- Cu2GaAlO4 [P-3m1], +1% biaxial strain in the (0001) plane: GW (G0W0@PBE) theoretical minimum direct band gap 3.253 eV
- cadmium mercury selenide Cd3HgSe4 [Pm]: MACE-MPA-0 (machine-learned potential) formation energy -0.53 eV/atom
- intermetallic PtAgIr3 [R3m], on the lattice of PtAgCu3: r²SCAN+rVV10 DOS within ~0.2 eV of E_F 0.926 states/eV per atom
- ScHfIr4 [F-43m]: SCAN theoretical band-gap energy 0.00 eV